First-principles data

Q: What does DFT (PBEsol) give for a neutral P vacancy (site 2 of 2) in Li8P2BrCl in P2/m (24-atom cell) (remark: doubtful)?
A: The net spin moment of the cell is 0.185 μB and the largest spin moment on one atom is 0.003 μB.

Q: What does DFT-LDA give for neutral interstitial H in calcium copper fluoride (CaCuF4) in I4/mcm (24-atom cell, from the pure elements) (remark: doubtful: it includes the strain energy of another functional's geometry)?
A: The formation energy is -1.95 eV.

Task: estimate the DFT (PBEsol) result for a (100) slab of RuAsN in Pmn2_1 (8.5 Å film).
Answer: surface energy 1.68 J/m2

Task: estimate the HSEsol result for a (110) slab of zinc-blende CdS (12.4 Å film).
Answer: calculated smallest direct gap 2.359 eV
When bulk CdS (sphalerite, F-43m) is measured, the band gap is 2.42 eV (298 K).

Q: What does DFT (PBE) give for a sheet of AlInGa10Te10Se2?
A: The calculated band gap is 1.34 eV.

Task: estimate the HSE06 hybrid DFT result for a (11-20) slab of CdHgSTe in R3m (8.7 Å film).
Answer: ionization energy 5.85 eV

Task: estimate the DFT (PBE) result for a (010) slab of gallium aluminum antimonide (GaAlSb2) in Cm (5.6 Å film).
Answer: surface energy 0.16 J/m2

Task: estimate the HSE06 hybrid DFT result for a neutral Al interstitial in Al3AsSb2 in P-4m2 (24-atom cell) (remark: doubtful).
Answer: net spin moment of the cell 0.250 μB and largest spin moment on one atom 0.032 μB

Q: What does DFT-LDA give for scandium indium aluminum nitride (ScInAlN3) in P3m1?
A: The calculated band gap is 1.59 eV.

Task: estimate the DFT-LDA result for Sn substituting for Sb (site 4 of 4) in a sheet of Sb4SSeTe4 (1 in 8) (remark: doubtful).
Answer: work function 5.57 eV

Q: What does DFT (PBEsol) give for a (100) slab of tungsten tantalum silicide (WTaSi4) in Cmmm (4.6 Å film)?
A: The density of states within about 0.2 eV of the Fermi level is 0.874 states/eV per atom.

Task: estimate the vdW-DF-cx result for Nb substituting for V in HfVTe4 in P2/m (1 in 4).
Answer: density of states within about 0.4 eV of the Fermi level 0.566 states/eV per atom, spin polarisation near the Fermi level 43.06 %, net spin moment of the cell 4.83 μB and largest spin moment on one atom 1.634 μB

Task: estimate the r2SCAN meta-GGA result for a neutral N interstitial in zinc-blende AlN (32-atom cell) (remark: doubtful).
Answer: largest spin moment on one atom 0.479 μB

Q: What does DFT (PBEsol) give for gallium aluminum phosphide (GaAlP2) in P-4m2?
A: The lattice constant a is 3.858 Å and the lattice constant c is 5.452 Å.

Task: estimate the LAK result for a neutral Mo-on-S antisite (next to 3 Mo) in TaMoS4 in P-6m2 (24-atom cell, from the pure elements) (remark: doubtful: it includes the strain energy of another functional's geometry).
Answer: formation energy 3.88 eV

Q: What does AM05 give for a (010) slab of CoFe intermetallic in P2_1/m (9.9 Å film)?
A: The work function is 4.68 eV.

Q: What does r2SCAN meta-GGA give for GeSe2 in Fdd2 (remark: doubtful: it includes the strain energy of another functional's geometry)?
A: The formation energy is -0.31 eV/atom.
When GeSe2 (phase not stated) is measured, the formation enthalpy is -90 kJ/mol, or -0.311 eV/atom (298 K).

Task: estimate the DFT-LDA result for Mg2CdHg2S2Te3 in Cm.
Answer: hole mass (harmonic mean over directions) 0.448 m_e and energy of mixing from Cd3Hg2S2Te3 and Mg3Hg2S2Te3 in the Cm structure -3.456 meV/atom

Task: estimate the DFT (PBEsol) result for O substituting for N in zirconium molybdenum nitride (ZrMoN2) in P-6m2 (1 in 18).
Answer: density of states within about 0.4 eV of the Fermi level 0.529 states/eV per atom

Q: What does PET-OMAD-S (machine-learned potential) give for W2MoS8O in Cmmm?
A: The bulk modulus is 79 GPa.

Q: What does vdW-DF-cx give for a (11-20) slab of GaBN2 in P3m1 (5.7 Å film)?
A: The electron affinity is 3.22 eV.

Q: What does DFT (PBE) give for a (110) slab of alpha-Fe (11.8 Å film)?
A: The density of states within about 0.2 eV of the Fermi level is 1.031 states/eV per atom, the spin polarisation near the Fermi level is 24.32 % and the largest spin moment on one atom is 2.496 μB.

Task: estimate the HSEsol result for Mg3ZnO4 in R-3m.
Answer: calculated smallest direct gap 5.097 eV

Q: What does revPBE give for the (11-20) surface of AlVC2 in P63mc (8.2 Å film)?
A: The ionization energy is 4.19 eV.